Simulation summary

Within PET-OMAD-S (machine-learned potential), Ga4PAs3 [Pc] is found to have a total energy with respect to the Pmm2-ordered phase of -0.093 meV/atom. yttrium [P6_3/mmc] (pressure: 6 GPa) was studied in PBE, where its electronic density of states near the Fermi level (within about 0.2 eV) equals 1.876 states/eV per atom. Hf2ZrCN2 [Imm2] was studied in PET-OMAD-S (machine-learned potential), where its wavenumber of the lowest-lying optical phonon at the Brillouin zone centre (negative if imaginary) equals 134.8 1/cm. Within PW91, W3MoO12 [I4mm] ((001) plane strained biaxially by -1.2%) (remark: doubtful: the gap is so narrow that the bands may be inverted) is found to have an electron band mass of 0.23 m0. Within r2SCAN, YLaAl2O6 [P-3m1] is found to have a harmonic average of the effective mass of holes over crystal directions of 1.773 m0. RbKLa2Se4 [C2/m] was studied in PET-OMat-S+D3(BJ) (machine-learned potential) (remark: without LO-TO splitting), where its highest Γ-point phonon frequency equals 166 1/cm. Na4MnF7 [I-4m2] was studied in r2SCAN, where its magnetization M equals 0.0 μB per atom. Within revPBE+D3(BJ), In2Pb [Fm-3m] is found to have an avg. Fermi velocity v_F of 7.920 10⁵ m/s. Within MACE-MPA-0 (machine-learned potential), Y3Si6N11 [P4bm] ((001) plane strained biaxially by +0.5%) is found to have an atomic volume of 12 Å³/atom. AlGa2P3O12 [C2] (uniaxial strain ∥ [010]: +2%) was studied in PBE, where its atomic volume equals 14 Å³/atom. Within PBE, Li2CuNbO4 [P-6m2] is found to have an electronic density of states near the Fermi level (within about 0.2 eV) of 0.274 states/eV per atom. Within PBE+D3(BJ), a sheet of In2PBr is found to have an E_vac − E_CBM of 5.2 eV. Within LDA, ZrTiPd2Si4 [Pm] ((100) plane strained biaxially by +2%) is found to have an electronic density of states near the Fermi level (within about 0.2 eV) of 0.318 states/eV per atom. lithium manganese phosphate [I-4] was studied in HSE06, where its computed band gap E_g equals 4.9 eV. Within PBE+U, TbGd2Pd [Pnma] is found to have a unit-cell parameter a of 7.145 Å, a cell length b of 9.914 Å and a unit-cell edge length c of 6.487 Å. MnFe3 [P2/m] (under +1.12% shear between [001] and [010]) was studied in PBEsol, where its mean distance to the closest neighbouring atom equals 2.389 Å, its minimum distance from Mn to its nearest neighbors equals 2.389 Å and its longest Mn bond length in the first coordination shell equals 2.422 Å. BaLi2Se2 [I4/mmm] was studied in PET-OMat-S (machine-learned potential) (remark: without LO-TO splitting), where its highest Γ-point phonon frequency equals 379 1/cm. Within PBE, HfZrN2 [P4/mmm] (uniaxial strain ∥ [110]: -0.5%) is found to have a unit-cell parameter a of 3.223 Å, a unit-cell edge length c of 4.568 Å, a ρ of 10.42 g/cc, a mean distance to the closest neighbouring atom of 2.272 Å, a minimum distance from N to its nearest neighbors of 2.272 Å and a longest N bond length in the first coordination shell of 2.286 Å. Within PBE, ZrSn3O8 [P-4m2] is found to have an atomic volume of 14 Å³/atom. Within LDA, Ag2GaBSi2 [P-6m2] is found to have an electronic density of states near the Fermi level (within about 0.2 eV) of 0.207 states/eV per atom. GeBi2S2Te2 [R3m] was studied in vdW-DF-cx, where its harmonic average of the effective mass of holes over crystal directions equals 0.431 m0. wurtzite beryllium telluride was studied in HSE06@PBE, where its computed band gap E_g equals 2.8 eV. In the lab, BeTe (F-43m) shows a band gap of 2.8 eV (indirect). Within r2SCAN, Cd3SSe2 [R3] ((0001) plane strained biaxially by +1%) is found to have an electron band mass of 0.11 m0. Within MACE-MPA-0 (machine-learned potential), CsNaCd8As6 [Pmmm] is found to have an arithmetic mean of the Voigt and Reuss shear moduli of 5.84 GPa and a Hill Young's modulus E_H of 16.22 GPa.